Calculated properties

According to GGA-PBEsol, rock-salt ZnO(001) (Fm-3m) (19.2 Å thick film) has an average nearest-neighbour interatomic distance of 2.127 Å, a film thickness t from the outermost nuclear positions of 17.13 Å and a smallest interatomic separation of 2.105 Å.

According to GGA-PBEsol, Ga3AsSb2(100) (I-4m2) (6.3 Å thick film) has an average nearest-neighbour interatomic distance of 2.554 Å, a film thickness t from the outermost nuclear positions of 4.853 Å and a smallest interatomic separation of 2.450 Å.

At the GGA-PBEsol level, CdPb(11-20) (R-3m) (6.8 Å thick film) shows an average nearest-neighbour interatomic distance of 2.995 Å, a film thickness t from the outermost nuclear positions of 4.864 Å and a smallest interatomic separation of 2.976 Å.

At the GGA-PBEsol level, GaAlAs2(010) (Cm) (10.0 Å thick film) shows an average nearest-neighbour interatomic distance of 2.441 Å, a film thickness t from the outermost nuclear positions of 8.443 Å and a smallest interatomic separation of 2.408 Å.

At the GGA-PBE level, WAs2(110) (C2/m) (12.4 Å thick film) shows an average nearest-neighbour interatomic distance of 2.553 Å, a film thickness t from the outermost nuclear positions of 11.54 Å and a smallest interatomic separation of 2.463 Å.

According to GGA-PBEsol, WVO4(100) (Cmmm) (13.2 Å thick film) (remark: not the ground state) has an average nearest-neighbour interatomic distance of 1.881 Å, a film thickness t from the outermost nuclear positions of 12.75 Å and a smallest interatomic separation of 1.749 Å.

According to GGA-PBEsol, NiAs-type VP(10-10) (5.4 Å thick film) has an average nearest-neighbour interatomic distance of 2.333 Å, a film thickness t from the outermost nuclear positions of 4.608 Å and a smallest interatomic separation of 2.319 Å.

At the r²SCAN level, the (001) surface of Co2GeSi (P21) (13.5 Å film) shows an average nearest-neighbour interatomic distance of 2.290 Å, a film thickness t from the outermost nuclear positions of 12.77 Å and a smallest interatomic separation of 2.204 Å.

At the PBE+D3(BJ) level, a two-dimensional structure of Bi2Te3 (R-3m) (1 ML) shows an average nearest-neighbour interatomic distance of 3.089 Å, an out-of-plane distance between the outermost atoms of 7.576 Å and a unit cell dimension a of 4.341 Å.

At the PBE+D3(BJ) level, a sheet of Ta3Br8 (P-3m1) (1 layer) shows an average nearest-neighbour interatomic distance of 2.630 Å, an out-of-plane distance between the outermost atoms of 3.803 Å and a unit cell dimension a of 7.041 Å.

At the r²SCAN level, TiWO5(100) (Pmn21) (5.7 Å thick film) shows an average nearest-neighbour interatomic distance of 1.775 Å, a film thickness t from the outermost nuclear positions of 5.725 Å and a smallest interatomic separation of 1.693 Å.

According to GGA-PBEsol, WC-type TaC(11-20) (10.6 Å thick film) has an average nearest-neighbour interatomic distance of 2.172 Å, a film thickness t from the outermost nuclear positions of 8.820 Å and a smallest interatomic separation of 2.037 Å.

According to GGA-PBEsol, SrCaO2(11-20) (P-6m2) (5.1 Å thick film) has an average nearest-neighbour interatomic distance of 2.238 Å, a film thickness t from the outermost nuclear positions of 3.521 Å and a smallest interatomic separation of 2.151 Å.

According to GGA-PBEsol, SnPbGe2(100) (Pmn21) (6.6 Å thick film) has an average nearest-neighbour interatomic distance of 2.710 Å, a film thickness t from the outermost nuclear positions of 5.192 Å and a smallest interatomic separation of 2.677 Å.

At the GGA-PBEsol level, Al2GaPAs2(100) (Imm2) (5.9 Å thick film) shows an average nearest-neighbour interatomic distance of 2.399 Å, a film thickness t from the outermost nuclear positions of 4.475 Å and a smallest interatomic separation of 2.346 Å.

At the LDA level, rutile VO2(001) (4.1 Å thick film) shows an average nearest-neighbour interatomic distance of 1.801 Å, a film thickness t from the outermost nuclear positions of 2.635 Å and a smallest interatomic separation of 1.796 Å.

At the PBE+D3(BJ) level, a two-dimensional structure of SnCuO2 (P4mm) (3L) shows an average nearest-neighbour interatomic distance of 2.030 Å, an out-of-plane distance between the outermost atoms of 9.930 Å and an average interlayer spacing of 4.202 Å.

According to GGA-PBE, the (10-10) surface of KAlMo2O8 (P-3m1) (4.9 Å film) has an average nearest-neighbour interatomic distance of 1.804 Å, a film thickness t from the outermost nuclear positions of 6.904 Å and a smallest interatomic separation of 1.680 Å.

At the GGA-PBEsol level, the (010) surface of FeB4 (Pnnm) (5.3 Å film) (remark: doubtful) shows an average nearest-neighbour interatomic distance of 1.729 Å, a film thickness t from the outermost nuclear positions of 4.637 Å and a smallest interatomic separation of 1.621 Å.

According to GGA-PBE, Ag2Se(001) (P212121) (3.8 Å thick film) has an average nearest-neighbour interatomic distance of 2.585 Å, a film thickness t from the outermost nuclear positions of 2.540 Å and a smallest interatomic separation of 2.573 Å.

According to GGA-PBEsol, FeRh2Ni(11-20) (P-6m2) (7.8 Å thick film) (remark: doubtful) has an average nearest-neighbour interatomic distance of 2.403 Å, a film thickness t from the outermost nuclear positions of 6.504 Å and a smallest interatomic separation of 2.278 Å.

At the PBE+D3(BJ) level, a two-dimensional structure of BiSbTe3 (P2/m) (2L) shows an average nearest-neighbour interatomic distance of 3.043 Å, an out-of-plane distance between the outermost atoms of 17.62 Å and an average interlayer spacing of 10.11 Å.

According to GGA-PBE, NaC(110) (I41/acd) (9.6 Å thick film) has an average nearest-neighbour interatomic distance of 1.900 Å, a film thickness t from the outermost nuclear positions of 8.085 Å and a smallest interatomic separation of 1.262 Å.

According to GGA-PBEsol, the (010) surface of NiAsP (Pca21) (16.7 Å film) has an average nearest-neighbour interatomic distance of 2.246 Å, a film thickness t from the outermost nuclear positions of 14.73 Å and a smallest interatomic separation of 2.178 Å.